* interfacial Si in the Rh(111)/SiO2(0001) coincidence interface (crystalline SiO2, α-quartz structure, O-terminated), one solute atom per 0.81 nm², matched at 13:4 surface cells, rotated by 13.9°, SiO2 strained by -1.5% and -1.5%: r2SCAN (remark: not checked against measurements; an idealized interface, with no sites tried inside the SiO2; may depend strongly on the coverage; the host has moments that may be an artifact; the fracture surfaces are metastable; the bare oxygen-rich face may have a lower form) free-surface segregation energy from a substitutional site in bulk Rh (negative if bound) (solute on the Rh fracture surface) -1.27 eV